DFT results

[r²SCAN] silica in P3₁21, #152, trigonal α-quartz lattice, 1D strain along the (112̄0) plane normal, transverse lattice vectors frozen: distance between the Si-O neighbours that the load stretches most (at 27% tensile strain) = 1.781 Å, distance between the Si-O neighbours that the load stretches most (at 30% tensile strain) = 1.829 Å, distance between the Si-O neighbours that the load stretches most (at 30.8% tensile strain) = 1.890 Å, distance between the Si-O neighbours that the load stretches most (at 31.5% tensile strain) = 1.986 Å, distance between the Si-O neighbours that the load stretches most (at 32.2% tensile strain) = 2.089 Å, distance between the Si-O neighbours that the load stretches most (at 33% tensile strain) = 2.180 Å